Computed values

gas-phase electron-impact dissociative ionization As(NH2)2 + e⁻ → NH2⁺ + As(NH2) + 2e⁻ by ωB97M-V//ωB97X-D3(BJ) (remark: not checked against measurements; a ground state's spin is unsure) => thermochemical threshold energy at 0 K 13.95 eV
the gas-phase ion-pair formation e⁻ + PdCp(NH2) → Pd(NH2)⁺ + Cp⁻ + e⁻ by PBE0-D3(BJ)//ωB97X-D3(BJ) (remark: not checked against measurements) => thermochemical threshold energy at 0 K 8.22 eV
gas-phase dissociative ionization e⁻ + Zr(CH2Ph)Cl3 → Zr(CH2Ph)Cl2⁺ (rearranged) + Cl + 2 e⁻ by B2GP-PLYP-D3(BJ)//ωB97X-D3(BJ) (remark: not checked against measurements) => thermochemical threshold energy at 0 K 10.61 eV
the gas-phase ion-pair formation e⁻ + SrBr2 → SrBr⁺ + Br⁻ + e⁻ by B2GP-PLYP-D3(BJ)//ωB97X-D3(BJ) (remark: not checked against measurements) => thermochemical threshold energy at 0 K 6.61 eV
gas-phase ion-pair formation e⁻ + GaBr3(NCMe) → GaBr3⁻ + MeCN⁺ + e⁻, NCMe: acetonitrile by ωB97M-V//ωB97X-D3(BJ) (remark: not checked against measurements) => thermochemical threshold energy at 0 K 10.65 eV
gas-phase dissociative electron attachment e⁻ + NEtMe2 → CH3N(CH2)CH2CH3 + H⁻, parent molecule: ethyldimethylamine by B2GP-PLYP-D3(BJ)//ωB97X-D3(BJ) (remark: not checked against measurements) => thermochemical threshold energy at 0 K 3.30 eV
the gas-phase dissociative ionization e⁻ + GeHI → GeI⁺ + H + 2 e⁻ by ωB97M-V//ωB97X-D3(BJ) (remark: not checked against measurements) => thermochemical threshold energy at 0 K 9.93 eV
the gas-phase dissociative electron attachment e⁻ + LaCl2(SMe) → LaCl(SMe)⁻ + Cl by CCSD(T)//ωB97X-D3(BJ) (remark: not checked against measurements; spin-contaminated) => thermochemical threshold energy at 0 K 4.08 eV
dissociative ionization of gaseous WCl5(NCO) to WCl5⁺ + NCO + 2e⁻ by electron impact by ωB97M-V//ωB97X-D3(BJ) (remark: not checked against measurements) => thermochemical threshold energy at 0 K 11.15 eV
appearance of O⁺ from gaseous WOCl4(AsH3) under electron impact (co-products: WCl4(AsH3) + 2 e⁻) by r2SCAN-D4//ωB97X-D3(BJ) (remark: not checked against measurements) => thermochemical threshold energy at 0 K 19.78 eV
gas-phase dissociative ionization e⁻ + GeMe3(StBu) → GeMe3⁺ + StBu + 2 e⁻ by r2SCAN-D4//ωB97X-D3(BJ) (remark: not checked against measurements) => thermochemical threshold energy at 0 K 9.61 eV
the gas-phase dissociative electron attachment e⁻ + W(CO)4 → W(CO)3⁻ + CO by B2GP-PLYP-D3(BJ)//ωB97X-D3(BJ) (remark: not checked against measurements) => thermochemical threshold energy at 0 K 0.13 eV
appearance of H⁺ from gaseous AlH(CF3) under electron impact (co-products: Al(CF3) + 2 e⁻) by B2GP-PLYP-D3(BJ)//ωB97X-D3(BJ) (remark: not checked against measurements) => thermochemical threshold energy at 0 K 15.41 eV
gas-phase dissociative electron attachment e⁻ + SnMe(OMe)3 → Sn(OMe)3 + CH3⁻ by r2SCAN-D4//ωB97X-D3(BJ) (remark: not checked against measurements) => thermochemical threshold energy at 0 K 2.61 eV
the gas-phase ion-pair formation e⁻ + Nb(NtBu)Cl → NbCl⁻ + NtBu⁺ (rearranged) + e⁻ by PBE0-D3(BJ)//ωB97X-D3(BJ) (remark: not checked against measurements; a ground state's spin is unsure) => thermochemical threshold energy at 0 K 10.09 eV
gas-phase dissociative ionization e⁻ + C6H5I → Ph + I⁺ + 2 e⁻, parent molecule: iodobenzene by PBE0-D3(BJ)//ωB97X-D3(BJ) => thermochemical threshold energy at 0 K 13.22 eV